1. I2 O2 Sr2 Zn1, S at the O position in a sheet, 1 in 8: HSE06 hybrid DFT electron affinity 3.17 eV
2. Cd4AsSe2I (space group I-42m), (100) surface, 6.2 Å film: r2SCAN meta-GGA electron affinity 3.67 eV
3. Ga2SeS (space group R3m), sheet, 4 layers: HSE06@PBE (remark: doubtful) electron affinity 3.34 eV
4. (0 1 0) ordered GaP0.2As0.6Sb0.2 surface (space group Imm2, orthorhombic), 4.0 Å film: DFT (PBEsol) electron affinity 3.87 eV
5. (11-20) P1 Rb1 Zn1 surface (space group P-6m2, hexagonal), 8.1 Å film: r2SCAN meta-GGA electron affinity 1.83 eV
6. (0 1 0) Cd3 S2 Te1 surface (space group Imm2, orthorhombic), 19.3 Å film: HSE06 hybrid DFT electron affinity 4.10 eV
7. RaCoO6At (space group P312), (11-20) surface, 10.4 Å film: r2SCAN+rVV10 electron affinity 5.17 eV
8. (0 1 0) Cd1 Mg2 Te3 surface (space group Cc, monoclinic), 6.8 Å film: HSE06 hybrid DFT electron affinity 3.24 eV
9. CuGeO3, neutral Ge vacancy in a sheet, 30-atom cell: DFT (PBEsol) (remark: not the ground state; doubtful) electron affinity 6.49 eV
10. TlI3 (space group Pnma), (010) surface, 12.4 Å film: HSE12s electron affinity 4.12 eV
11. (0 0 1) O5 Sc2 Ti1 surface (space group Cmcm, orthorhombic), 10.0 Å film: vdW-DF3-opt1 electron affinity 3.99 eV
12. (0 0 1) ordered PbS0.5Se0.5 surface (space group I41/amd, tetragonal), 9.0 Å film: DFT (PBEsol) electron affinity 3.78 eV
13. Ca2CdSb2 (space group Cmc21), (010) surface, 8.6 Å film: HSE06 hybrid DFT electron affinity 2.48 eV
14. (10-10) Ac1 Se2 Tl1 surface (space group R-3m, rhombohedral), 13.0 Å film: HSE06 hybrid DFT electron affinity 2.92 eV
15. (1 0 0) Ag1 S2 Sb1 surface (space group Pnma, orthorhombic), 12.3 Å film: EV93 electron affinity 4.30 eV
16. (0 0 1) Bi3 Ga1 O6 surface (space group P21/c, monoclinic), 12.2 Å film: HISS+SOC (remark: doubtful: the cells may differ in a second way, such as a distortion that only some of them made, so their differences needn't come from the stated change) electron affinity 2.60 eV
17. (10-11) O3 Sc1 Y1 surface (space group R-3, rhombohedral), 13.6 Å film: r2SCAN meta-GGA electron affinity 1.18 eV
18. (11-20) Bi2 Cs5 Cu1 surface (space group R-3m, rhombohedral), 6.4 Å film: HISS+SOC electron affinity 1.45 eV
19. Bi1 Sb1 Se3 (space group Pmn21, orthorhombic), nanosheet, 2 layers: DFT-LDA electron affinity 4.75 eV
20. HfZrS2Se2 (space group P21/m), sheet, 1 layer: r2SCAN+D3(BJ)-ATM electron affinity 5.12 eV
21. F2 O2 W1 (space group Cc, monoclinic), nanosheet, 2 layers: r2SCAN+rVV10 electron affinity 6.58 eV
22. In3GaPAs3 (space group P3m1), (11-20) surface, 4.2 Å film: DFT (PBEsol) electron affinity 3.68 eV
23. (0 1 0) Na1 O1 surface (space group Immm, orthorhombic), 19.4 Å film: r2SCAN+rVV10 electron affinity 2.12 eV
24. (1 0 1) Au1 Ga1 Se2 surface (space group I-42m, tetragonal), 10.3 Å film: r2SCAN meta-GGA electron affinity 4.11 eV